Calculated properties

Compound, Symmetry, Theory, Remark, Result
SrBi2Ta2O9, I4/mmm, DFT-r2SCAN, no self-trapped carrier was found, electron self-trapping energy 0.00 eV
NaBiO2, C2/c, DFT-r2SCAN, no self-trapped carrier was found, electron self-trapping energy 0.00 eV; energy gain from electron self-localization on a metal or metalloid atom 0.00 eV
KCuO, I4/mmm, DFT-r2SCAN, no self-trapped carrier was found, electron self-trapping energy 0.00 eV
GaP, -, r2SCAN+rVV10, no self-trapped carrier was found, electron self-trapping energy 0.00 eV; energy gain from electron self-localization on a metal or metalloid atom 0.00 eV
HfOS, P213, DFT-r2SCAN, no self-trapped carrier was found, electron self-trapping energy 0.00 eV; energy gain from electron self-localization on a metal or metalloid atom 0.00 eV
Lu3TaO7, C2221, DFT-r2SCAN, -, electron self-trapping energy 1.01 eV; energy of the self-trapped electron level below the conduction band edge 2.40 eV
wolframite-type ScNbO4, P2/c, DFT-r2SCAN, -, electron self-trapping energy 0.40 eV; energy of the self-trapped electron level below the conduction band edge 1.18 eV
orthorhombic CaTiO3, Pnma, DFT-r2SCAN, no self-trapped carrier was found, electron self-trapping energy 0.00 eV